First-principles data

Task: estimate the a collision-limit estimate on PBE0-D3(BJ) result for the gas-phase reaction [Sn(OH)2]2 → 2 Sn(OH)2 (remark: not checked against measurements).
Answer: upper bound on log10(k∞/s⁻¹) at 200 °C 2.4, upper bound on log10(k∞/s⁻¹) at 300 °C 5.2 and upper bound on log10(k∞/s⁻¹) at 400 °C 7.1